formula; case; theory; remark; energy to desorb the etch product [eV]
(100) HfF₄; reaction Hf(Me2amd)* + 3 F* → Hf vacancy + HfF3(Me2amd)(g) (Me2amd = N,N'-dimethylacetamidinate) at a top Hf atom (originally bonded to 6 F), simulation cell with a 1.52 nm² cross-section parallel to the surface; HSE06-D3(BJ)//r2SCAN+rVV10; not checked against measurements; 3.88
α-AlF3(01-12) at its fivefold site; reaction Al(CH3)3* → Al vacancy + Al(CH3)3(g) at a top Al atom (originally bonded to 5 F), 1.92 nm² cell; RPBE//r2SCAN+rVV10; "not checked against measurements; a state may be metastable; includes a rearrangement of the surface"; 0.51
CuCl2(001); reaction Cu(C2H5)* + Cl* → Cu vacancy + CuCl(C2H5)(g) at a top Cu atom (originally bonded to 4 Cl), 1.67 nm² cell; RPBE//r2SCAN+rVV10; "not checked against measurements; a lower magnetic state may exist; a state may be metastable; an electron also moves, which the equation doesn't show; its electronic state is in doubt"; 1.38
(0001) LaF₃; reaction La(acac)* + 2 F* → La vacancy + LaF2(acac)(g) at a top La atom (originally bonded to 9 F), simulation cell with a 1.33 nm² cross-section parallel to the surface; HSE06-D3(BJ)//r2SCAN+rVV10; not checked against measurements; 5.54
CoCl2(10-14); reaction CoH2* → Co vacancy + CoH2(g) at a top Co atom (originally bonded to 5 Cl), 1.49 nm² cell; rev-vdW-DF2//r2SCAN+rVV10; "not checked against measurements; a state may be metastable; includes a rearrangement of the surface; its electronic state is in doubt"; 3.33
adatom on Ru(0001); reaction RuCl2(CO)* → RuCl2(CO)(g) at the added Ru atom (originally bonded to 3 Ru), simulation cell with a 1.57 nm² cross-section parallel to the surface; RPBE//r2SCAN+rVV10; "not checked against measurements; a state may be metastable; another spin state is close in energy"; 2.54
(101̄4) NiCl₂; reaction Ni(acac)* + Cl* → Ni vacancy + NiCl(acac)(g) at a top Ni atom (originally bonded to 5 Cl), simulation cell with a 1.44 nm² cross-section parallel to the surface; HSE06-D3(BJ)//r2SCAN+rVV10; not checked against measurements; 2.74
InF3(01-12); reaction In(acac)* + 2 F* → In vacancy + InF2(acac)(g) at a top In atom (originally bonded to 6 F), 1.17 nm² cell; rev-vdW-DF2//r2SCAN+rVV10; not checked against measurements; 3.82
adatom on Co(0001); reaction Co(CO)* → Co(CO)(g) at the added Co atom (originally bonded to 3 Co), simulation cell with a 1.31 nm² cross-section parallel to the surface; r2SCAN+rVV10; "not checked against measurements; a state may be metastable"; 3.84
sixfold-coordinated site on ScF₃(100); reaction Sc(CH3)2* + F* → Sc vacancy + ScF(CH3)2(g) at a top Sc atom (originally bonded to 6 F), simulation cell with a 1.62 nm² cross-section parallel to the surface; ωB97M-V//r2SCAN+rVV10; "not checked against measurements; includes a rearrangement of the surface; the vacancy's form may be peculiar to r2SCAN+rVV10"; 4.32
(101̄4) MgCl₂; reaction Mg(py)* + 2 Cl* → Mg vacancy + MgCl2(py)(g) (py = pyridine) at a top Mg atom (originally bonded to 5 Cl), simulation cell with a 1.56 nm² cross-section parallel to the surface; rev-vdW-DF2//r2SCAN+rVV10; not checked against measurements; 2.83
(111) SrF₂; reaction SrH* + F* → Sr vacancy + SrHF(g) at a top Sr atom (originally bonded to 7 F), simulation cell with a 1.29 nm² cross-section parallel to the surface; rev-vdW-DF2//r2SCAN+rVV10; not checked against measurements; 5.99